First-principles data

Σ11 (332) coincidence site lattice (CSL) boundary in Rh
functional: PET-MAD (a learned potential, grain ang: 18, relaxed ang: 14)
grain-boundary energy γ_GB: 1.08 J m⁻²
GB expansion e_GB: 0.228 Å

(213̄0) grain-boundary interface in ruthenium
functional: LDA (Quantum ESPRESSO, on a learned potential's structure)
grain-boundary energy γ_GB: 2.10 J m⁻²